First-principles data

Compound & System & Method & Result \\
\hline
second intermediate in the aqueous oxidation of the Si-Si bond of SiF3-SiH3 (a cluster model of silicon) by H2O2 & 3 further explicit waters, etchant at 1 mol/L, multistep oxidation; at this point: adduct & ωB97M-V/SMD//B3LYP-D4 & WBI of the Si–Si bond to the leaving group 0.86; net atomic charge of the silicon centre from intrinsic atomic orbitals 1.65 e; intrinsic atomic orbital (IAO) charge of the departing silicon 0.28 e; Wiberg bond index of the newly formed Si–O bond 0.51 \\
first transition state in the aqueous oxidation of the Si-Si bond of SiH2(OH)-Si(SiH3)(GeH3)2 (a cluster model of SiGe) by peracetic acid & 3 further explicit waters, etchant at 1 mol/L, multistep oxidation; at this point: Si-O forms and H transfer & ωB97M-V/SMD//B3LYP-D4 & WBI of the Si–Si bond to the leaving group 0.89; net atomic charge of the silicon centre from intrinsic atomic orbitals 0.95 e; intrinsic atomic orbital (IAO) charge of the departing silicon -0.16 e; Wiberg bond index of the forming Si–O bond 0.40 \\
first transition state in the aqueous oxidation of the Si-Si bond of SiH-Si across the dimer of a nine-atom cage cut from Si(100) and capped with H (a cluster model of silicon) by H2O2 & 3 further explicit waters, etchant at 1 mol/L, multistep oxidation; at this point: Si-O forms and 2 H transfers & ωB97M-V/SMD//B3LYP-D4 & WBI of the Si–Si bond to the leaving group 0.94; net atomic charge of the silicon centre from intrinsic atomic orbitals 0.03 e; intrinsic atomic orbital (IAO) charge of the departing silicon 0.28 e \\
first intermediate in the aqueous cleavage of the Si-Si bond of SiH2F-SiH3 (a cluster model of silicon) by HF2⁻ & 3 further explicit waters, etchant at 1 mol/L, associative path; at this point: adduct & ωB97M-V/SMD//B3LYP-D4 & WBI of the Si–Si bond to the leaving group 0.95; net atomic charge of the silicon centre from intrinsic atomic orbitals 0.94 e; intrinsic atomic orbital (IAO) charge of the departing silicon 0.31 e \\
first transition state in the aqueous oxidation of the Si-Si bond of SiH2-Si on an edge of a ten-atom cage cut from silicon and capped with H, as on a (100) face (a cluster model of silicon) by HO2⁻ & 3 further explicit waters, etchant at 1 mol/L, multistep oxidation; at this point: Si-O forms & ωB97M-V/SMD//B3LYP-D4 & WBI of the Si–Si bond to the leaving group 0.91; net atomic charge of the silicon centre from intrinsic atomic orbitals 0.34 e; intrinsic atomic orbital (IAO) charge of the departing silicon -0.02 e; Wiberg bond index of the forming Si–O bond 0.12 \\
the second transition state in the aqueous oxidation of the Si-Si bond of SiH2(OH)-SiH2SiH3 (a cluster model of silicon) by H2O2 & 3 further explicit waters, etchant at 1 mol/L, multistep oxidation; at this point: Si-O forms, Si-Si breaks, O-O breaks and H transfer & ωB97M-V/SMD//B3LYP-D4 & WBI of the Si–Si bond to the leaving group 0.72; net atomic charge of the silicon centre from intrinsic atomic orbitals 1.03 e; intrinsic atomic orbital (IAO) charge of the departing silicon 0.15 e \\
the transition state in the aqueous cleavage of the Si-Si bond of SiH(GeH3)(SiH3)-SiH3 (a cluster model of SiGe) by water & 3 further explicit waters, in pure water, direct path with no adduct; at this point: Si-O forms, Si-Si breaks and 4 H transfers & ωB97M-V/SMD//B3LYP-D4 & WBI of the Si–Si bond to the leaving group 0.08; net atomic charge of the silicon centre from intrinsic atomic orbitals 0.67 e; intrinsic atomic orbital (IAO) charge of the departing silicon -0.22 e; Wiberg bond index of the forming Si–O bond 0.68 \\
the first transition state in the aqueous cleavage of the Si-Si bond of Si(OH)F2-SiH3 (a cluster model of silicon) by HF2⁻ & 3 further explicit waters, etchant at 1 mol/L, associative path; at this point: Si-F forms and H transfer & ωB97M-V/SMD//B3LYP-D4 & WBI of the Si–Si bond to the leaving group 0.92; net atomic charge of the silicon centre from intrinsic atomic orbitals 1.61 e; intrinsic atomic orbital (IAO) charge of the departing silicon 0.34 e; Wiberg bond index of the forming Si–F bond 0.17 \\
the intermediate in the aqueous oxidation of the Si-Si bond of SiH2F-SiH3 (a cluster model of silicon) by peracetic acid & 3 further explicit waters, etchant at 1 mol/L, multistep oxidation; at this point: adduct & ωB97M-V/SMD//B3LYP-D4 & WBI of the Si–Si bond to the leaving group 0.96; net atomic charge of the silicon centre from intrinsic atomic orbitals 0.91 e; intrinsic atomic orbital (IAO) charge of the departing silicon 0.33 e; Wiberg bond index of the newly formed Si–O bond 0.32 \\
first transition state in the aqueous cleavage of the Si-Si bond of Si(GeH3)2(OH)-SiH3 (a cluster model of SiGe) by HF2⁻ & 3 further explicit waters, etchant at 1 mol/L, associative path; at this point: Si-F forms and 2 H transfers & ωB97M-V/SMD//B3LYP-D4 & WBI of the Si–Si bond to the leaving group 0.93; net atomic charge of the silicon centre from intrinsic atomic orbitals 0.73 e; intrinsic atomic orbital (IAO) charge of the departing silicon 0.36 e; Wiberg bond index of the forming Si–F bond 0.20 \\
intermediate in the aqueous cleavage of the Si-Si bond of SiH(OH)2-SiH3 (a cluster model of silicon) by F⁻ & 3 further explicit waters, etchant at 1 mol/L, associative path; at this point: adduct & ωB97M-V/SMD//B3LYP-D4 & WBI of the Si–Si bond to the leaving group 0.89; net atomic charge of the silicon centre from intrinsic atomic orbitals 1.29 e; intrinsic atomic orbital (IAO) charge of the departing silicon 0.26 e; Wiberg bond index of the newly formed Si–F bond 0.42 \\
the second transition state in the aqueous cleavage of the Si-Si bond of Si(SiH3)F2-SiH3 (a cluster model of silicon) by HF & 6 further explicit waters, etchant at 1 mol/L, associative path; at this point: Si-Si breaks & ωB97M-V/SMD//B3LYP-D4 & WBI of the Si–Si bond to the leaving group 0.17; net atomic charge of the silicon centre from intrinsic atomic orbitals 1.60 e; intrinsic atomic orbital (IAO) charge of the departing silicon -0.27 e \\